DFT results

Compound & Symmetry & Method & Remark & Result \\
\hline
BeTe & F-43m & vdW-DF-cx & - & heat of formation -0.37 eV/atom \\
cubic Fe$_{2}$GaMn & Fm-3m & DFT (PBE) & in its own antiferromagnetic order & net spin moment 0.00 Bohr magnetons per atom \\